PET-OMat-S (machine-learned potential) predicts that Fe4Co8SiGe3 in Pm-3m has a formation energy of -0.22 eV atom⁻¹.